First-principles data

With LDA, we obtain for Hf3CdHg2Ga6 (C2/m) (remark: doubtful: it includes the strain energy of another functional's geometry) a ΔEf of -0.32 eV/atom. With HSE06, we obtain for Cs2TlSb (P21/m) a ΔEf of -0.39 eV/atom. Calculations on La8CoPd3 (R-3m) with SOGGA yield a ΔEf of -0.27 eV/atom. With r2SCAN, we obtain for Zr2Ta2WC5 (C2/m) a ΔEf of -0.70 eV/atom. With SevenNet-0 (machine-learned potential), we obtain for RhCoZnSn (F-43m) a ΔEf of -0.25 eV/atom. Calculations on BaIrP (Cmce) with OFR2 (remark: doubtful: it includes the strain energy of another functional's geometry) yield a ΔEf of -1.01 eV/atom. With r2SCAN, we obtain for Nb4CoNi7 (P-3m1) (remark: doubtful: it includes the strain energy of another functional's geometry) a ΔEf of -0.14 eV/atom. Calculations on HfZrTaSe6 (Cm) with r²SCAN+rVV10 yield a ΔEf of -1.32 eV/atom.